Calculated properties

ordered Hf0.5Zr0.5N in P4/mmm, under -0.8% of biaxial strain in the (001) plane
functional: revPBE
density of states within about 0.4 eV of the Fermi level: 0.290 states/eV per atom

3R-NbS2 in R3m, Sb substituting for Nb, 8.33% Sb
functional: rev-vdW-DF2
density of states within about 0.4 eV of the Fermi level: 0.543 states/eV per atom